r²SCAN+D3(BJ) predicts that Ti(Sb) in stephanite (Ag₅SbS₄) (1 of 4 replaced) has a calculated largest spacing between adjacent energy levels near the Fermi level of 0.841 eV and a calculated energy of the lowest unoccupied state relative to the highest occupied state of 0.841 eV. In the lab, undoped Ag5SbS4 (stephanite, Cmc21) shows a band gap of 1.6 eV. HISS predicts that Fe(V) in VY₂O₅ in C2/c, No. 15 (1 of 4 replaced) has a calculated largest spacing between adjacent energy levels near the Fermi level of 3.418 eV, a calculated energy of the lowest unoccupied state relative to the highest occupied state of 3.418 eV, a net spin magnetization integrated over the cell of 7 μ_B and a maximum local spin moment of 3.983 μ_B. RS-DDH gives Mo(Y) in A-type yttria in P3̄m1, No. 164 (1 of 12 replaced) a calculated largest spacing between adjacent energy levels near the Fermi level of 4.144 eV, a calculated energy of the lowest unoccupied state relative to the highest occupied state of 4.144 eV, a net spin magnetization integrated over the cell of 3 μ_B and a maximum local spin moment of 2.464 μ_B. In experiments on undoped Y2O3 (Ia-3), the band gap is 5.6 eV (approximate value). AM05 predicts that V(O)× (site 3 of 4) in Zn₂CuP₂O₈ in P1̄, No. 2 (26-atom simulation cell) has a calculated largest spacing between adjacent energy levels near the Fermi level of 2.750 eV and a calculated energy of the lowest unoccupied state relative to the highest occupied state of 0.349 eV. DFT-HSE06 predicts that a neutral Ge-on-Sn antisite (site 1 of 2) in SnSi2Ge3 in Pmm2 (24-atom cell) has a calculated largest spacing between adjacent energy levels near the Fermi level of 0.555 eV and a calculated energy of the lowest unoccupied state relative to the highest occupied state of 0.555 eV. DFT-r2SCAN gives Hf substituting for Ti in K2TiS3 in C2/c (1 in 4) a calculated largest spacing between adjacent energy levels near the Fermi level of 1.625 eV and a calculated energy of the lowest unoccupied state relative to the highest occupied state of 1.625 eV. DSH predicts that Pt(Hf) in 1T-hafnium disulphide in P3̄m1, No. 164 (1 of 9 replaced) has a calculated largest spacing between adjacent energy levels near the Fermi level of 2.132 eV and a calculated energy of the lowest unoccupied state relative to the highest occupied state of 2.132 eV. Experimentally, undoped HfS2 (P-3m1) has a band gap of 1.96 eV (indirect). TASK predicts that V(Se)× (site 1 of 4) in Sb₆S₂Se₄Te₃ in P1, No. 1 (30-atom simulation cell) has a calculated largest spacing between adjacent energy levels near the Fermi level of 0.919 eV and a calculated energy of the lowest unoccupied state relative to the highest occupied state of 0.919 eV. HSE06+D3(BJ) gives S(O) (next to 1 Se and 2 V) in H₂VSeO₅ in P1̄, No. 2 (1 of 20 replaced) (remark: doubtful) a calculated largest spacing between adjacent energy levels near the Fermi level of 3.287 eV. SOGGA predicts that Na(Ca) (site 1 of 2) in Bi₅AuCa₈ in I4̄, No. 82 (with 12.5% sodium) has a calculated largest spacing between adjacent energy levels near the Fermi level of 0.291 eV and a calculated energy of the lowest unoccupied state relative to the highest occupied state of 0.000 eV. M06-2X predicts that SnGe3Si6 in Cm (remark: doubtful: the k-points may have missed a band edge, or a crossing of bands) has a calculated largest spacing between adjacent energy levels near the Fermi level of 2.671 eV and a calculated energy of the lowest unoccupied state relative to the highest occupied state of 2.671 eV. DFT-HSE06 predicts that double perovskite FeCa₂SbO₆ (remark: not the ground state) has a calculated largest spacing between adjacent energy levels near the Fermi level of 3.144 eV, a calculated energy of the lowest unoccupied state relative to the highest occupied state of 3.144 eV and a maximum local spin moment of 4.230 μ_B. DFT-HSE06 gives ordered In₀.₅Al₀.₅As₀.₂₅Sb₀.₇₅ in P3m1, No. 156 a calculated largest spacing between adjacent energy levels near the Fermi level of 0.380 eV and a calculated energy of the lowest unoccupied state relative to the highest occupied state of 0.380 eV. mBEEF gives Nb(Ta) in TaCl₄ (tantalum tetrachloride) in C2/m, No. 12 (1 of 12 replaced) a calculated largest spacing between adjacent energy levels near the Fermi level of 1.223 eV and a calculated energy of the lowest unoccupied state relative to the highest occupied state of 1.223 eV. DFT-r2SCAN predicts that ordered Hg₀.₅Zn₀.₅S₀.₅Se₀.₅ in R3m, No. 160 has a calculated largest spacing between adjacent energy levels near the Fermi level of 0.219 eV and a calculated energy of the lowest unoccupied state relative to the highest occupied state of 0.219 eV. DFT-r2SCAN gives Ca(Mg)× (4-fold site) in Al₂Mg₂CaN₄ in Cm, No. 8 (27-atom simulation cell) a calculated largest spacing between adjacent energy levels near the Fermi level of 2.809 eV and a calculated energy of the lowest unoccupied state relative to the highest occupied state of 2.809 eV.